First-principles data

bare Ru(0001), reaction HfCp(NMe2)3 → C11H22HfN3* + H* (by C-H scission; HfCp(NMe2)3 = (cyclopentadienyl)tris(dimethylamido)hafnium) at a full inhibitor layer of CF3COOH (bound by CF3COOH → C2O2F3* + ½ H2; 6.3 per nm²), less one molecule per cell,, 1.57 nm² cell, gas at 10 Pa by transition-state theory on optB88-vdW//r²SCAN+rVV10 (remark: not checked against measurements; a product has no bond to the surface, and might desorb; the adsorbed precursor is ionized, so this holds only at about one per cell; with estimated vibrations) -> log10 of the net rate per site in s⁻¹, ignoring competing reactions (150 °C) -12.6, log10 of the net rate per site in s⁻¹, ignoring competing reactions (250 °C) -11.6, log10 of the net rate per site in s⁻¹, ignoring competing reactions (350 °C) -10.8